DFT results

bilayer of GaSe-type GaInS2 (S-Ga-In-S from the bottom) on PtSe2 sliding from AbC AccA to AbC BaaB stacking, stacking listed bottom to top, anions in uppercase, layers strained to a common in-plane lattice constant
functional: HSE06-D3(BJ) on r²SCAN+rVV10 geometries
remark: not checked against measurements
change in the potential step ΔV = V(vacuum above) − V(vacuum below): -69.2 mV
switchable 2D polarization (half the absolute change in out-of-plane dipole moment per unit area): 0.306 pC/m

antiparallel PbBr$_2$ bilayer (CdI$_2$ structure type) for the AbC AcB-to-AbC BaC sliding transition, anion positions in capital letters, lowest atomic plane first
functional: r²SCAN+rVV10
remark: not checked against measurements
change in the potential step ΔV = V(vacuum above) − V(vacuum below): 69.3 mV
switchable 2D polarization (half the absolute change in out-of-plane dipole moment per unit area): 0.307 pC/m
interlayer adhesion energy: 10.26 meV/Å^2
sliding barrier ΔE: 20.46 meV per unit cell
area-normalised energy barrier to interlayer sliding: 1.234 meV/Å^2
ideal interlayer shear strength: 253 MPa